Q: What does r²SCAN give for C on O's site in alpha-quartz SiO2 (P3221) (in its lowest form at each charge) (remark: not checked against measurements)?
A: The transition level above valence band (0/-1) is 4.22 eV, the pressure coefficient of the transition level's height above the valence band (0/-1) is -8 meV/GPa and the pressure coefficient of the transition level's depth below the conduction band (0/-1) is 101 meV/GPa.

Task: estimate the DD-RSH-CAM result for Mn_Ti in rutile (TiO2) (remark: less sure for a partly filled d or f shell; a lower state may be missing; this method missed its lab check).
Answer: transition level above valence band (+3/+2) 0.67 eV and transition level below conduction band (+3/+2) 3.42 eV

Q: What does r2SCAN+rVV10 give for Sn_W defect in a free-standing 2H-WSe2 monolayer (remark: such values missed their lab check)?
A: The transition level above valence band (-1/-2) is 1.73 eV, the transition level below conduction band (-1/-2) is -0.03 eV and the transition level relative to the vacuum level (-1/-2) is -3.62 eV.

Q: What does r2SCAN+rVV10 give for a vacancy of S in free-standing monolayer MoS2 (2H) under 2% biaxial tension (remark: such values missed their lab check)?
A: The transition level above valence band (0/-1) is 1.23 eV, the transition level below conduction band (0/-1) is 0.06 eV and the transition level relative to the vacuum level (0/-1) is -4.79 eV.

Q: What does DD-RSH-CAM give for Ru_i in 2H-WS2 (P63/mmc, No. 194) (remark: a lower state may be missing; less sure for a partly filled d or f shell; this method missed its lab check)?
A: The transition level above valence band (+1/0) is 0.61 eV, the transition level below conduction band (+1/0) is 1.01 eV, the transition level above valence band (0/-1) is 1.04 eV and the transition level below conduction band (0/-1) is 0.57 eV.

Q: What does r²SCAN give for N on O's site next to Sn on In's site in InGaZnO4 (P2/m) (with its cations ordered, in its lowest form at each charge) (remark: the pair may not be bound; not checked against measurements)?
A: The transition level above valence band (+1/0) is 0.14 eV, the pressure coefficient of the transition level's height above the valence band (+1/0) is -19 meV/GPa and the pressure coefficient of the transition level's depth below the conduction band (+1/0) is 39 meV/GPa.

Task: estimate the r²SCAN result for Ir_i in α-Al2O3 (M_tot = 1 μ_B at q = 0, M_tot = 0 μ_B at q = -1, metastable state at q = 0) (remark: one charge is never the lowest (negative U); this method missed its lab check).
Answer: transition level above valence band (0/-1) 4.30 eV and transition level below conduction band (0/-1) 2.85 eV

Q: What does DD-r2SCAN give for Ru_Al in AlN (μ_tot(q = -1) = 2 μB, μ_tot(q = -2) = 3 μB) (remark: the spin is unsure)?
A: The transition level above valence band (-1/-2) is 4.66 eV and the transition level below conduction band (-1/-2) is 1.99 eV.

Q: What does DD-PBE0 on r2SCAN geometries give for an In atom inserted into amorphous Ta2O5 (averaged over cells with only the lowest-energy site of each counted) (remark: not checked against measurements; a learned potential made the glass)?
A: The transition level above valence band (+3/+1) is 3.39 eV.

Q: What does HSE give for oxygen interstitial in a-Ga2O3 (at a site where it rests at charge 0 as a peroxide ion, with O bonded to Ga at 1.93 Å, Ga at 1.95 Å, and O bonded to Ga at 1.93 Å) (remark: a learned potential made the glass; not checked against measurements, and a related check on crystals missed; one site in one model)?
A: The transition level above valence band (0/-2) is 2.42 eV.

Q: What does r2SCAN with HSE06 band edges give for Pt_Zr in ZrO2 (Pca21, No. 29) (remark: spin-orbit coupling matters here, and is left out; less sure for a partly filled d or f shell; the host's gap may be too narrow)?
A: The transition level above valence band (+1/0) is 1.22 eV, the transition level below conduction band (+1/0) is 4.27 eV, the transition level above valence band (-2/-4) is 3.91 eV and the transition level below conduction band (-2/-4) is 1.59 eV.

Task: estimate the DD-RSH-CAM result for Mo_Hf in ferroelectric orthorhombic HfO2 (remark: less sure for a partly filled d or f shell).
Answer: transition level above valence band (+2/+1) 2.63 eV, transition level below conduction band (+2/+1) 4.47 eV, transition level above valence band (+1/0) 2.96 eV, transition level below conduction band (+1/0) 4.14 eV, transition level above valence band (0/-1) 4.43 eV and transition level below conduction band (0/-1) 2.67 eV

Task: estimate the r²SCAN result for amorphous indium zinc oxide (In:Zn = 5:1 in atomic ratio) with interstitial oxygen (at the position where it settles into a peroxide moiety at charge 0, one O threefold coordinated by In at 2.19, 2.20 and 2.64 Å, the other twofold at 2.13 and 2.29 Å) (remark: a learned potential made the glass; not checked against measurements, and a related check on crystals missed; one site in one model; includes a lasting rearrangement of the glass).
Answer: transition level above valence band (0/-2) 0.89 eV

Task: estimate the r2SCAN with HSE06 band edges result for Co_Al in zinc-blende AlP (F-43m, No. 216) (remark: less sure for a partly filled d or f shell; this method missed its lab check).
Answer: transition level above valence band (+1/0) 0.41 eV, transition level below conduction band (+1/0) 1.88 eV, transition level above valence band (0/-1) 0.86 eV and transition level below conduction band (0/-1) 1.42 eV

Q: What does r2SCAN with HSE06 band edges give for Hf_C in 3C-SiC (F-43m, No. 216) (remark: spin-orbit coupling matters here, and is left out; less sure for a partly filled d or f shell; an unsure finite-size correction)?
A: The transition level above valence band (+3/+2) is 0.37 eV and the transition level below conduction band (+3/+2) is 1.86 eV.

Q: What does HSE give for Zn_Si in HfSiO4 (I41/amd, No. 141) (remark: the host's gap may be too narrow)?
A: The transition level above valence band (-1/-2) is 1.63 eV and the transition level below conduction band (-1/-2) is 5.59 eV.